DFT results

crystal; symmetry; case; functional; remark; result
tetragonal moly disilicide; I4/mmm; Co_i center; r2SCAN; -; "Bader charge of Co -2.42 e; magnetic moment of Co 0 μB; relaxation volume 16.4 Å³; shortest Co-Si distance 2.03 Å; shortest Co-Mo distance 2.60 Å"
Si-terminated bare CoSi2(111) surface (outermost trilayer Si-Co-Si); -; "surface Co atom (bonded to 7 Si, and to Cl of the adsorbate; 0.5 Å below the adsorbate-free surface's top heavy atom; one of 2 alike) beside reacted SnCl4 (split into Cl2Sn (on Co and Si) and 2 × Cl (on Co and Si)), adsorbate coverage of 0.91 per nm²"; r2SCAN on r2SCAN+rVV10 geometries; other products may be lower; "Bader charge of Co (ground state) -0.87 e; Bader charge of Co (with the core hole, counting its charge) -0.59 e; range of the initial-state Co 2p3/2 shifts over the like atoms (highest less lowest) 0.06 eV"